Compound, Symmetry, System, Method, Result
orthorhombic PbHgSe2, "Amm2, no. 38", at 4 GPa, r²SCAN+rVV10, longest distance from Se to its first shell of neighbours 2.978 Å; change in volume -7.747 %
HfNbSe2Te2, C2/m, +1% biaxial strain in the (100) plane, r²SCAN+rVV10, theoretical band gap 0.00 eV
trigonal KAg3ZnC6N6, "P312, no. 149", -, HSE06, theoretical smallest direct gap 3.864 eV
monoclinic SnHg5SeTe5, "Pm, no. 6", -, r2SCAN, energy of formation -0.12 eV per atom
orthorhombic CoFe2Ni5, "Cmmm, no. 65", -, PBEsol, volume 10.6 Å³ per atom
tetragonal ordered Cd0.25Zn0.75Te, "I-42m, no. 121", -, PET-OMat-S (machine-learned potential), shear modulus (Hill average) 18.73 GPa; Young's modulus (Hill average) 48.70 GPa; elastic constant C11 56.47 GPa; elastic constant C12 32.84 GPa; elastic constant C13 32.87 GPa; elastic constant C33 55.77 GPa
YAP (yttrium orthoaluminate), -, "+1% biaxial strain in the (001) plane, other dimensions held", r2SCAN, mean electron mass 1.75 electron masses
monoclinic C26H8F4N4S2, "P21/c, no. 14", at 0.5 GPa, sX-LDA, theoretical band gap 0.48 eV
Be4MgTe5, I-4m2, on the lattice of Be4CdTe5, PBEsol0, theoretical smallest direct gap 3.430 eV; median energy of the optical transitions 6.572 eV
cubic Fe2Al3Si, "Fd-3m, no. 227", -, HSE06, energy of formation 0.01 eV per atom
monoclinic CuCdAlS3, "Cm, no. 8", -, r2SCAN, lattice constant a 12.82 Å; lattice constant b 3.835 Å; lattice constant c 5.531 Å; density 4.044 g/cm³; mean distance to the nearest neighbour 2.300 Å; β of the conventional cell 115.4 °
monoclinic Hg3PI3, "Pm, no. 6", -, r2SCAN, bulk modulus 18 GPa
monoclinic Cr3W6Mo2, "C2/m, no. 12", -, r2SCAN, mean distance from the Cr site to its 8 nearest neighbours 2.669 Å
LaIrBiO6, P-31c, -, PBEsol+SOC, theoretical band gap 0.00 eV
rhombohedral SnB2MoO6, "R-3, no. 148", -, r2SCAN, density 4.786 g/cm³; mean distance to the nearest neighbour 1.556 Å; lattice constant a 4.942 Å; lattice constant c 16.35 Å; mean distance from the Mo site to its 6 nearest neighbours 2.037 Å
tetragonal ordered Cd0.5Hg0.5BeS2, "I-42m, no. 121", -, r2SCAN, theoretical smallest direct gap 2.035 eV